Simulation summary

With r2SCAN+rVV10, we obtain for Cs3NbTeS3 (space group Pm) a formation energy of -1.4 eV atom⁻¹.

Calculations on BaTb2O4 (space group C2/m) with r2SCAN meta-GGA yield a formation energy of -3.6 eV atom⁻¹.

With r2SCAN meta-GGA, we obtain for ordered NbCuGe0.5Si0.5 (space group P4mm) a formation energy of -0.4 eV atom⁻¹.

Calculations on potassium cadmium tin oxide (K2CdSnO4) (space group I-4) with r2SCAN meta-GGA yield a formation energy of -1.6 eV atom⁻¹.